{"formula": "Sc4InN5", "sg": "Immm", "xc": "SevenNet-0 (machine-learned potential)", "lowest zone-center optical phonon frequency (negative if imaginary) [1/cm]": 119.0}
{"formula": "Rb2Ge2Cl3Br3", "sg": "P-4m2", "xc": "PBEsol", "hole conductivity effective mass (directional harmonic mean) [mₑ]": 0.035}
{"formula": "γ-Ge3N4", "sg": "Fd-3m", "xc": "r2SCAN", "calculated electronic band gap [eV]": 2.7}
{"formula": "CsKCl2", "sg": "R-3m", "case": "pressure: 2 GPa", "xc": "LDA", "calculated lowest direct band-gap energy E_dir [eV]": 5.105}
{"formula": "CoSnH3", "sg": "Cmcm", "xc": "LDA", "atomic volume [Å³/atom]": 10}
{"formula": "CdTi2SiO6", "sg": "P-3m1", "xc": "PBEsol", "atomic volume [Å³/atom]": 11}
{"formula": "rutile TiO2", "xc": "revTPSS", "calculated electronic band gap [eV]": 1.9, "measured": "band gap = 3.1 eV (rutile, nominal reported gap)"}
{"formula": "Ge4SSe2Te", "sg": "Pm", "case": "uniaxially strained by +4.5% along [001]", "xc": "PBEsol", "remark": "doubtful", "hole conductivity effective mass (directional harmonic mean) [mₑ]": 0.782}
{"formula": "LaScB2O6", "sg": "R-3", "case": "uniaxially strained by -0.75% along [11-20]", "xc": "vdW-DF-C09", "E_strain [meV atom⁻¹]": 0.065, "uniaxial stress σ (positive in tension) [GPa]": -1.052}
{"formula": "ScHfCr4", "sg": "P-3m1", "xc": "PBE", "atomic volume [Å³/atom]": 15}
{"formula": "thortveitite-type Cd2As2O7", "sg": "C2/m", "case": "+1.5% biaxial strain in the (001) plane", "xc": "LDA", "hole conductivity effective mass (directional harmonic mean) [mₑ]": 1.656, "E_strain [meV atom⁻¹]": 1.822, "direction-averaged in-plane stress σip (positive for tension) [GPa]": 1.442}
{"formula": "Fe4Co3Ni", "sg": "Cmmm", "case": "uniaxially strained by -1.5% along [010]", "xc": "r2SCAN", "DOS within ~0.2 eV of EF [states/eV per atom]": 0.744, "spin polarization near the Fermi level [%]": -64.60, "largest local spin magnetic moment μ_spin [μB]": 3.050}